At the DFT (r2SCAN) level, NiMn2S4 (Imma, #74) shows an average discharge voltage to a 0.05 V cutoff vs. Li metal of 1.62 V, a specific capacity Q for Li at potentials ≥ 0.05 V of 722 mAh/g and a volume change on Li uptake down to 0.05 V of 82 %.
According to DFT (r2SCAN), Ni3FeS4 (P-43m, #215) has an average discharge voltage to a 0.05 V cutoff vs. Li metal of 1.83 V, a specific capacity Q for Li at potentials ≥ 0.05 V of 595 mAh/g and a volume change on Li uptake down to 0.05 V of 66 %.